crystal; space group; system; theory; V/N [Å³/atom]
SnZrHfS6; Cm, #8; ε_biax = +1% in the (001) plane; PET-MAD-S 1.6+D3(BJ) (machine-learned potential); 23.0